K2PbCl2F2 [I4/mmm] | r²SCAN+rVV10 | energy separation ΔE to the next valence band: 1.99 eV
Pd7SnSb2 [I4/mmm] | r2SCAN | interband part of Im ε(ω) at a photon energy of 0.5 eV: 107 | interband part of Im ε(ω) at a photon energy of 0.75 eV: 74 | interband part of Im ε(ω) at a photon energy of 1 eV: 52 | interband part of Im ε(ω) at a photon energy of 1.25 eV: 32 | interband part of Im ε(ω) at a photon energy of 1.5 eV: 23 | interband part of Im ε(ω) at a photon energy of 2 eV: 16
PdSi64 [P-43m] | r2SCAN | palladium 4d occupation number per atom: 9.4 | mean energy of the filled palladium 4d states measured from the valence band edge: -3.64 eV | silicon 3p occupation number per atom: 2.8 | mean energy of the filled silicon 3p states measured from the valence band edge: -3.70 eV
Mg1 Na2 O2 [P21/c] | r²SCAN shifted to the HSE06 gap | n_b(589 nm): 1.64 | index of refraction at 589 nm for light polarized 12° from the c-axis: 1.65 | refractive index for 589 nm light polarised at an angle of 17° to the a-axis: 1.65
double perovskite LiNd2OsO6 | r2SCAN | electron effective mass for density of states calculations: 3.7 m_0 | conduction band effective density of states N_c at room temperature: 1.8e+20 cm⁻³ | E(next same-spin CB) − E(lowest CB): 0.09 eV | hole eff. mass: 3.0 m_0 | valence band DOS mass: 3.3 m_0 | N_v at room temperature: 1.5e+20 cm⁻³
BaNiGe3 [Cmcm] | r2SCAN | C11: 130 GPa | C12: 49.8 GPa | C13: 31.9 GPa | C22: 123 GPa | C23: 50.1 GPa | C33: 125 GPa
Ta3SiS6 [P63/mcm] | r2SCAN | shortest Ta–S distance: 2.47 angstrom | shortest Si–S distance: 2.55 angstrom
F4 O2 Os1 Tl2 [C2/m] | r2SCAN | average electron effective mass: 1.80 m_0
Ca1 Cu1 Se3 Y1 [P21/m] | HSE06 | theoretical minimum direct band gap: 1.44 eV | theoretical band gap with SOC: 1.43 eV
Ni1 Pt2 Sn1 [P4/mmm] | r2SCAN | bulk modulus B_0: 206 GPa
Ag4 Ba1 Cu3 F12 [Im-3] | r2SCAN | atomic volume: 15 Å^3/atom
Ca2Ni5Zn12 [R-3m] | r2SCAN | Ca 3d contribution to N(E_F) in states per eV per Ca atom: 0.55 | Ni 3d contribution to N(E_F) in states per eV per Ni atom: 0.71 | Zn 3d contribution to N(E_F) in states per eV per Zn atom: 0.010
Ag6 F2 S1 Se1 [P1] | r2SCAN | hole effective mass at 21° from [11−1]: 0.44 m_0 | hole effective mass at 23° from [101]: 1.0 m_0 | hole effective mass at 4° from [1−1−1]: 4.4 m_0
Lu15 O24 Sc1 [C2] | r²SCAN + spin-orbit coupling | spin splitting ΔE_VB: 0.00 meV | CB spin splitting: 0.00 meV
BeAlF5 [C2/c] | r2SCAN | energy above the convex hull: 5 meV/atom | atomization energy per atom: 5.39 eV per atom | mass density: 2.91 g/cm³
Mn23 Yb6 [Fm-3m] | r2SCAN | nearest-neighbour Mn–Mn distance: 2.59 angstrom | shortest Yb–Mn distance: 3.09 angstrom
La4 Mg5 Sn6 [Cmc21] | r2SCAN | N(E_F): 0.10 per eV per atom
Al1 Sn1 Zn1 [P4/nmm] | r2SCAN | N(E_F): 0.39 per eV per atom
Cs1 Pr1 S4 Ti1 [P21/m] | r²SCAN+rVV10 (remark: 4f levels left out) | energy above the convex hull: 11 meV/atom | mass density: 3.68 g/cm³
In2 Y1 Zr1 [P4/mmm] | r2SCAN | product of resistivity and electron mean free path along the least favourable axis: 23.5 ×10⁻¹⁶ Ω m²
F5 Na2 Zn1 [Immm] | r2SCAN | optical dielectric constant (real part, 633 nm): 0.58 | Im(ε) at 633 nm: 1.0
Bi1 Mg3 Pd1 [P21/m] | r2SCAN | N(E_F): 0.30 per eV per atom
Bi2 Hf1 Mg1 Pd2 [I-42d] | r2SCAN | interband part of Im ε(ω) at a photon energy of 0.5 eV: 16 | interband part of Im ε(ω) at a photon energy of 0.75 eV: 13 | interband part of Im ε(ω) at a photon energy of 1 eV: 12 | interband part of Im ε(ω) at a photon energy of 1.25 eV: 14 | interband part of Im ε(ω) at a photon energy of 1.5 eV: 16 | interband part of Im ε(ω) at a photon energy of 2 eV: 18
CaY5Mg6 [Immm] | r2SCAN | Ca 3d contribution to N(E_F) in states per eV per Ca atom: 0.58 | Y 4d contribution to N(E_F) in states per eV per Y atom: 1.26
Ca1 Mo2 O4 [Pnma] | r²SCAN+U shifted to the HSE06 gap | refractive index at 589 nm for light polarized along a: 2.36 | n_b(589 nm): 2.50 | refractive index along the c axis at 589 nm: 2.41
C12H8CdN8 [C2/c] | r²SCAN+rVV10 | C11: 27.0 GPa | C12: 11.4 GPa | C13: 8.8 GPa | C22: 42.3 GPa | C23: 8.7 GPa | C33: 27.1 GPa
B16 Ir19 Mg10 [I-43m] | r2SCAN | E_f: -0.5 eV per atom
Ag2ZnSiO4 [Pc] | r2SCAN | electric field gradient V_zz at Zn: 1.47 ×10²¹ V/m² | Zn-site field-gradient asymmetry parameter: 0.70 | absolute value of the nuclear quadrupole coupling constant of zinc: 4.32 MHz | highest zero-field quadrupole resonance frequency of the Zn nuclei: 1.20 MHz | electric field gradient V_zz at Si: -0.25 ×10²¹ V/m² | Si-site field-gradient asymmetry parameter: 0.30
Ba2 Cr1 Hg1 O6 [P-1] | r2SCAN | mean atoms-in-molecules (AIM) basin volume for Ba: 25.0 Å^3 | mean atoms-in-molecules (AIM) basin volume for Hg: 26.6 Å^3 | mean atoms-in-molecules (AIM) basin volume for Cr: 7.3 Å^3 | mean atoms-in-molecules (AIM) basin volume for O: 16.6 Å^3
MgPd2CuH [P4/mmm] | r2SCAN | E_f: -0.4 eV per atom
Ge3 In6 Pt5 Y7 [P-6] | r2SCAN | product of resistivity and electron mean free path along the least favourable axis: 211 ×10⁻¹⁶ Ω m²
Ba1 Ni4 Si2 Sr1 [P-6m2] | r2SCAN | modulus of rigidity: 33.1 GPa | Young's modulus E: 87.6 GPa | Poisson's ratio (μ): 0.33 | mass density: 5.64 g/cm³ | bulk modulus of elasticity: 80.9 GPa | A^U: 3.0